Calculated properties

| crystal | symmetry | system | functional | result |
|---|---|---|---|---|
| MgAs2Cl2 | P-3m1 | - | r²SCAN+rVV10 | calculated minimum direct band gap 2.33 eV |
| Si₅C₂N₄ | P6₃cm | temperature: 300, grain: 20 | HSE06 | BTE-predicted c-direction phonon thermal conductivity κ_ph at 300 K in HSE06 202.14 W/m-K |
| Y8O7 | Fm-3m | - | r2SCAN | net magnetization 0.00 Bohr magnetons per atom |
| La4TiNb4O15 | R-3c | - | r2SCAN | crystal density 6.28 g/cm3; E_compound − E_competing phases 124 meV atom⁻¹; atomization energy per atom 6.90 eV per atom; density of states at the Fermi level 0.38 per eV per atom |